{"formula": "CrNi3B4", "sg": "Pmc21", "xc": "r2SCAN meta-GGA", "calculated density [g cm⁻³]": 7.01, "cohesive energy [eV per atom]": 5.53, "D(EF) [per eV per atom]": 0.512}
{"formula": "NaFeIO6", "sg": "P312", "xc": "r2SCAN meta-GGA", "calculated density [g cm⁻³]": 4.51, "energy above the lowest-energy combination of other phases [meV/atom]": 10, "cohesive energy [eV per atom]": 3.67}
{"formula": "Li2CuAsO4", "sg": "Pmn21", "xc": "r2SCAN meta-GGA", "enthalpy of formation [eV per atom]": -1.63}
{"formula": "GdTa3C4", "sg": "R-3m", "xc": "r2SCAN meta-GGA", "max. atomic moment [μ_B]": 6.91, "saturation magnetisation μ_0M_s [T]": 0.00, "absolute value of the spin polarization at EF [%]": 0.0, "lowest energy among non-FM spin configurations, referenced to FM [meV per magnetic atom]": -8}
{"formula": "NaCoH3", "sg": "Pm-3m", "xc": "DFT (PBE)", "volume [Å3/atom]": 7.6}
{"formula": "La2S3", "sg": "Pnma", "xc": "an optimally tuned hybrid (PBE-based, with a spin-orbit correction)", "calculated optimally tuned hybrid-functional separation between the lowest direct gap and the fundamental gap [eV]": 0.00}
{"formula": "SrMnSbF", "sg": "P4/nmm", "xc": "r2SCAN meta-GGA", "net moment per magnetic atom from an unconstrained noncollinear calculation [μ_B]": 0.00}
{"formula": "SrCa3S4", "sg": "C2/m", "xc": "HSEsol", "calculated direct band gap [eV]": 3.75, "calculated density [g cm⁻³]": 2.97, "energy above the lowest-energy combination of other phases [meV/atom]": 12}
{"formula": "TaVB2", "sg": "Amm2", "xc": "r2SCAN meta-GGA", "enthalpy of formation [eV per atom]": -0.87}
{"formula": "CaFeOS", "sg": "P63mc", "xc": "r2SCAN meta-GGA", "enthalpy of formation [eV per atom]": -1.90}
{"formula": "BaPoTeO6", "sg": "P-6c2", "xc": "HSE06 hybrid DFT", "calculated band gap [eV]": 4.03}
{"formula": "NbTc2Al", "sg": "Fm-3m", "xc": "the RPA on formation and cohesion (on PBEsol's orbitals)", "RPA energy of formation ΔEf [eV per atom]": -0.35}
{"formula": "Hf2ZrO3", "sg": "P-62m", "case": "no spin", "xc": "r2SCAN meta-GGA", "volume [Å3/atom]": 12.5}
{"formula": "alpha-ruthenium tetraphosphide", "xc": "r2SCAN meta-GGA", "total magnetic moment per atom [μ_B/atom]": 0.00}
{"formula": "Cs2NaMoF6", "sg": "Fm-3m", "xc": "r2SCAN meta-GGA", "enthalpy of formation [eV per atom]": -2.95}
{"formula": "Fe2SeI4", "sg": "C2", "xc": "DFT (PBE)", "calculated density [g cm⁻³]": 3.73, "energy above the lowest-energy combination of other phases [meV/atom]": 39, "cohesive energy [eV per atom]": 2.70}